{"compound": "In2SnSe4", "space_group": "C2/m", "method": "r2SCAN meta-GGA", "average nearest-neighbor distance at the 6-coordinate In site [Å]": 2.795}
{"compound": "InSbO4 (indium antimonate)", "space_group": "C2/m", "method": "r2SCAN meta-GGA", "average nearest-neighbor distance at the 6-coordinate In site [Å]": 2.186}
{"compound": "Cu2CrInO4", "space_group": "C2/m", "method": "DFT (PBEsol)", "remark": "not the ground state", "average nearest-neighbor distance at the 6-coordinate In site [Å]": 2.144}
{"compound": "InCuSnS3", "space_group": "P21/m", "method": "DFT (PBEsol)", "average nearest-neighbor distance at the 6-coordinate In site [Å]": 2.661}